Simulation summary

HLE17 run on Ag₆Au₂Mn(100) surface [C2/m, monoclinic], film thickness 11.7 Å finished: vacuum work function = 4.40 eV
r2SCAN meta-GGA run on Lu3BiO3 [C2/m] finished: lattice constant a = 12.82 Å, b-axis length = 3.800 Å, c-axis length = 11.51 Å
HSE06 hybrid DFT run on MgZn3S4 [Cm] finished: shortest interatomic distance = 2.338 Å
PBEsol+DMFT run on InCu₆O₈Cl [Fm3̄m, cubic] finished: long-time d-shell moment in the paramagnet (maximum over sites) = 0.430 μB, maximum short-time (τ = 0) d-shell moment = 0.895 μB
N12 run on La₃NOS₂(110) surface [C2/m, monoclinic], film thickness 7.8 Å finished: EA = 1.59 eV
GGA-PBEsol run on Ir₂Ti₂Y(100) surface [I4/mmm, tetragonal], film thickness 4.2 Å finished: D(E) averaged from about 0.2 eV below to about 0.2 eV above EF = 1.123 states/eV per atom
HSE12s run on Al₃PdRh₂Hf₃ [P31m, trigonal], neutral rhodium antisite on the aluminum site, supercell of 27 atoms finished: D(E) averaged from about 0.4 eV below to about 0.4 eV above EF = 0.460 states/eV per atom
vdW-DF3-opt2 run on SrPdAu4 [P-6m2], neutral Pd-on-Au antisite (8-fold site), 36-atom cell (remark: doubtful) finished: D(E) averaged from about 0.4 eV below to about 0.4 eV above EF = 0.250 states/eV per atom
r²SCAN+rVV10 run on Al₂Ti(101̄0) surface [P6₃/mmc, hexagonal], film thickness 8.8 Å finished: vacuum work function = 4.15 eV
HSE06 hybrid DFT run on Au4Li3 [Immm] finished: E_f = -0.45 eV per atom
HSE06 hybrid DFT run on Sr5Tl3 [Fmmm], Sn substituting for Tl (10-fold site), 1 in 12 finished: D(E) averaged from about 0.4 eV below to about 0.4 eV above EF = 0.808 states/eV per atom
r2SCAN meta-GGA run on Cs2RuCl4Br2 [I4/mmm] (remark: doubtful: the run may have ended in a false, metastable or unconverged electronic or spin state) finished: D(E) averaged from about 0.4 eV below to about 0.4 eV above EF = 0.354 states/eV per atom, spin polarisation in the vicinity of the Fermi level = -99.56 %, C11 = 25.13 GPa, C12 = 4.84 GPa, C13 = 8.83 GPa, C33 = 16.31 GPa